Simulation summary

A C atom (bonded to H and 2 C, and to O of the surface) of intact adsorbed benzene on Ir(111), with a quarter layer of O in fcc hollows (2×2) (coverage 0.98 per nm²) was studied in PBEsol ΔSCF on r2SCAN+rVV10 geometries (remark: not checked against measurements; a bond of the surface opens), where its core-level C 1s binding-energy shift (relative to C bonded to H and 2 C in gaseous C6H6, after adding the adsorbate-free surface's work function) equals 0.80 eV.
Within PBEsol ΔSCF on r2SCAN+rVV10 geometries, a C atom (bonded to 3 H and C) of intact adsorbed acetylacetone (enol) on bare Ru(0001) (coverage 0.99 per nm²) (remark: not checked against measurements) is found to have a core-level C 1s binding-energy shift (relative to C bonded to 3 H and C in gaseous Hacac, 1.49 Å from its heavy neighbour, after adding the adsorbate-free surface's work function) of -1.29 eV.
Within PBEsol ΔSCF on r2SCAN+rVV10 geometries, a C atom (bonded to 3 H and C; C-C 1.55 Å; one of 3 alike) of intact adsorbed W(NtBu)2(NMe2)2 on bare α-Al2O3(0001) (coverage 0.73 per nm²) (remark: not checked against measurements) is found to have a core-level C 1s binding-energy shift (relative to C bonded to 3 H and C in gaseous W(NtBu)2(NMe2)2) of 0.86 eV.
A C atom (in C2H8NOSi; bonded to 3 H and N; one of 2 alike) of the adsorbed product of the step O-SiH(NMe2)2* + H2O → O-SiH(NMe2)(OH)* + HNMe2 (earlier: SiH(NMe2)3 binds at O-H and loses NMe2 as HNMe2) on α-cristobalite SiO2(101) with 4.9 single silanols per nm² (coverage 0.61 per nm²) was studied in r2SCAN ΔSCF on r2SCAN+rVV10 geometries (remark: not checked against measurements; the product may have lower forms), where its E_B(C 1s) − E_B(C 1s, C bonded to 3 H and N in gas-phase SiH(NMe2)3) equals 0.18 eV, its C 1s core-electron binding-energy shift excluding final-state relaxation, relative to C coordinated by 3 H and N in gas-phase SiH(NMe₂)₃ equals 0.65 eV and its final-state (screening) part of the C 1s shift (relative to C bonded to 3 H and N in gaseous SiH(NMe2)3) equals -0.47 eV.
Within HSE06 ΔSCF on r2SCAN+rVV10 geometries, a C atom (bonded to H and 2 C, and to N of the surface; C-C 1.46 to 1.57 Å, C-surface N 1.54 Å) of intact adsorbed aniline on clean β-Si₃N₄(0001) surface (0.67 nm⁻² coverage) (remark: not checked against measurements; the surface is metastable, as it has a lower form) is found to have a core-level C 1s binding-energy shift (relative to C bonded to H and 2 C in gaseous aniline, 1.39 and 1.40 Å from its heavy neighbours) of 2.25 eV.
A C atom (bonded to H and 2 C; one of 3 alike) of intact adsorbed pyridine on Mo(110)-(2×1)-O (θ = 1/2, 3-fold hollow sites) (0.89 nm⁻² coverage) was studied in PBEsol ΔSCF on r2SCAN+rVV10 geometries (remark: not checked against measurements), where its core-level C 1s binding-energy shift (relative to C bonded to H and 2 C in gaseous pyridine, 1.39 and 1.39 Å from its heavy neighbours, after adding the adsorbate-free surface's work function) equals -0.99 eV.
A C atom (bonded to 2 H, C and Ga, and to Hf of the surface) of intact adsorbed GaEt3 on clean m-HfO₂(-111) (0.76 nm⁻² coverage) was studied in r2SCAN ΔSCF on r2SCAN+rVV10 geometries (remark: not checked against measurements), where its core-level C 1s binding-energy shift (relative to C bonded to 2 H, C and Ga in gaseous GaEt3) equals -0.75 eV, its initial-state part of the C 1s shift (relative to C bonded to 2 H, C and Ga in gaseous GaEt3) equals 0.53 eV and its final-state (screening) part of the C 1s shift (relative to C bonded to 2 H, C and Ga in gaseous GaEt3) equals -1.28 eV.
Within PBEsol ΔSCF on r2SCAN+rVV10 geometries, a C atom (in CH3; bonded to 3 H, and to Si of the surface) of reacted AlMe2(OiPr) (split into C4H10AlO (on Ni and Si) and CH3 (on Si)) on pristine (010) facet of Pnma NiSi (smallest lattice constant b) (0.44 nm⁻² coverage) (remark: not checked against measurements; the thin slab distorts; the surface is metastable, as it has a lower form; other products may be lower) is found to have a ΔBE (C 1s, adsorbate-free surface WF added) vs. C bonded to 3 H and Al in the gas-phase DMAI monomer, AlMe2(OiPr) of -1.25 eV.
Interstitial H in 4H-SiC [P63mc] (4H polytype, charge -1, atom: C with 4 Si at 1.86 to 1.90 Å, 2.2 Å from the defect) was studied in PBEsol ΔSCF on r2SCAN geometries (remark: such values missed their lab check), where its C 1s XPS chemical shift vs. the equivalent site in the defect-free crystal equals -0.57 eV and its C 1s XPS chemical shift vs. the mean of all carbon sites in the defect-free crystal equals -0.54 eV.
Within r2SCAN ΔSCF on HSE06 geometries, a C atom (bonded to 1 C at 1.65 Å and 3 Si at 1.92 to 1.93 Å; bonded to the added C; 6.3 Å into the 4H-SiC from the interface at the Si face (0001) of 4H-SiC) at C on Si's site (charge 0; 5.8 Å into the 4H-SiC from the interface at the Si face (0001) of 4H-SiC) in a stack of nitrided SiO₂/4H-SiC (polar faces) (remark: atoms' shifts narrowly missed their lab check; one small model of the interface) is found to have a C 1s core-level shift relative to the same atom in the defect-free structure of 0.66 eV.
Within PBEsol ΔSCF on r2SCAN+rVV10 geometries, a C atom (in C4H10Ga; bonded to 3 H and C; one of 2 alike) of reacted GaEt3 (split into C4H10Ga (on Si) and C2H5 (on Si)) on p(2×2) asymmetric-dimer reconstruction of clean Si(100) (0.85 nm⁻² coverage) (remark: not checked against measurements; other products may be lower) is found to have a shift in carbon 1s binding energy from that of carbon bonded to 3 H and one C in gaseous triethylgallium (TEG) of -0.87 eV.
A C atom (bonded to 3 H and N; one of 8 alike) of intact adsorbed Hf(NMe2)4 on pristine CoSi₂(111) terminated by a complete Si–Co–Si triple layer (0.91 nm⁻² coverage) was studied in RPBE ΔSCF on r2SCAN+rVV10 geometries (remark: not checked against measurements), where its C 1s core-level shift relative to C bonded to 3 H and N in gas-phase Hf(NMe2)4 (adsorbate-free surface's work function added) equals -0.43 eV.
A C atom (bonded to H and 2 C, and to Cu of the surface; one of 4 alike) of intact adsorbed CpH on bare Cu(111) surface (1.14 nm⁻² coverage) was studied in RPBE ΔSCF on r2SCAN+rVV10 geometries (remark: not checked against measurements), where its core-level C 1s binding-energy shift (relative to C bonded to H and 2 C in gaseous CpH, 1.35 and 1.49 Å from its heavy neighbours, after adding the adsorbate-free surface's work function) equals -1.32 eV.
A C atom (bonded to 2 O, and to O of the surface) of intact adsorbed CO2 on bare amorphous InGaZnO4 (coverage 0.86 per nm²) was studied in r2SCAN ΔSCF on r2SCAN+rVV10 geometries (remark: not checked against measurements; one small patch, and a learned potential made the glass; a bond of the surface opens; less sure, as electrons probably drifted into a level that the hole pulls down), where its shift in C 1s core ionisation energy relative to carbon attached to 2 O in CO₂ gas equals -1.98 eV and its C 1s BE shift due to final-state effects, referenced to C with 2 bonded O neighbors in CO₂ vapor equals -2.94 eV.
A C atom (in C2H6N; bonded to 3 H and N; one of 2 alike) of the adsorbed product of the step SiMe3(NMe2) → SiMe3* + NMe2* on bare bixbyite In2O3(111) (coverage 0.56 per nm²) was studied in HSE06 ΔSCF on r2SCAN+rVV10 geometries (remark: not checked against measurements; the product may have lower forms), where its ΔE_B(C 1s) relative to C bound to one N and 3 H in gaseous (CH3)3SiN(CH3)2 equals -0.78 eV.
A C atom (in CO; bonded to O, and to Ti of the surface) of the adsorbed product of the step Ru(dmbd)(CO)3 → Ru(dmbd)(CO)2* + CO* (dmbd = 2,3-dimethylbutadiene) on bare TiN (100) substrate (0.86 nm⁻² coverage) was studied in RPBE ΔSCF on r2SCAN+rVV10 geometries (remark: not checked against measurements; the product may have lower forms), where its C 1s core-level shift (work function of the adsorbate-free surface added) with respect to C bound to O and Ru in gaseous Ru(dmbd)(CO)₃ equals -4.41 eV.
Within PBEsol ΔSCF on r2SCAN+rVV10 geometries, a C atom (in CO; bonded to O, and to 3 W of the surface) of reacted tricarbonyl(2,3-dimethylbutadiene)ruthenium (split into C8H10O2Ru (on W) and CO (on W)) on bare W(110) surface (0.88 nm⁻² coverage) (remark: not checked against measurements; other products may be lower) is found to have a C 1s core-level shift (work function of the adsorbate-free surface added) with respect to C bound to O and Ru in gaseous Ru(dmbd)(CO)₃ of -2.72 eV.
The complex formed by C replacing O and Ge replacing Zr in baddeleyite (ZrO₂) (charge -2, on the O site with 4 Zr at 2.15 to 2.27 Å, atom: C with 1 Ge at 1.90 Å and 3 Zr at 2.24 to 2.31 Å, part of the defect) was studied in PBEsol ΔSCF on r2SCAN geometries (remark: such values missed their lab check; less sure, as charge may have moved towards the hole), where its ΔE_B(C 1s) relative to C_i (q = +4) equals -10.19 eV.
A C atom (bonded to H, C and N, and to Rh of the surface; one of 2 alike) of intact adsorbed pyrrole on bare Rh(111) (coverage 1.01 per nm²) was studied in RPBE ΔSCF on r2SCAN+rVV10 geometries (remark: not checked against measurements), where its core-level C 1s binding-energy shift (relative to C bonded to H, N and C in gaseous pyrrole, after adding the adsorbate-free surface's work function) equals -0.40 eV.
The complex formed by an Al substitutional and a C substitutional in Ge-I (at the measured lattice, charge -1, atom: C with 1 Al at 2.06 Å and 3 Ge at 2.08 Å, part of the defect) was studied in HSE06 ΔSCF on r2SCAN geometries (remark: such values missed their lab check; one k-point can split like atoms by about 0.3 eV), where its C 1s binding energy minus that of carbon substituting for germanium in charge state 0 equals -0.71 eV.
A C atom (bonded to 3 H and C; one of 2 alike) of intact adsorbed acetylacetone (enol) on bare Co(0001) surface (1.19 nm⁻² coverage) was studied in r2SCAN ΔSCF on r2SCAN+rVV10 geometries (remark: not checked against measurements), where its core-level C 1s binding-energy shift (relative to C bonded to 3 H and C in gaseous Hacac, 1.49 Å from its heavy neighbour, after adding the adsorbate-free surface's work function) equals -1.60 eV, its initial-state part of the C 1s shift (relative to C bonded to 3 H and C in gaseous Hacac, 1.49 Å from its heavy neighbour, after adding the adsorbate-free surface's work function) equals 0.83 eV and its final-state (screening) part of the C 1s shift (relative to C bonded to 3 H and C in gaseous Hacac, 1.49 Å from its heavy neighbour, after adding the adsorbate-free surface's work function) equals -2.43 eV.
A C atom (bonded to 3 H and Si; one of 3 alike) of intact adsorbed SiMe3Cl on clean cubic TaN(100) in a distorted geometry (0.65 nm⁻² coverage) was studied in PBEsol ΔSCF on r2SCAN+rVV10 geometries (remark: not checked against measurements; the thin slab distorts; the surface is metastable, as it has a lower form; the slab is probably too thin, so it may be 0.4 eV off; at best metastable, as a reacted form is lower; a charge-transfer final state, so the main line may lie higher), where its binding-energy shift ΔE_B of the C 1s level from that of C bound to 3 H and Si in gaseous (CH3)3SiCl after addition of the adsorbate-free surface's work function φ equals -0.60 eV.
Within PBEsol ΔSCF on r2SCAN+rVV10 geometries, a C atom (bonded to H, 2 C and Ru; one of 4 alike) of intact adsorbed RuCp2 on bare C54-TiSi2(001) (coverage 0.64 per nm²) (remark: not checked against measurements; the thin slab distorts; the surface is metastable, as it has a lower form; partly dissociated, with a bond stretched by over 18%) is found to have a C 1s core-level shift relative to C bonded to H, 2 C and Ru in gas-phase RuCp2 (adsorbate-free surface's work function added) of -1.46 eV.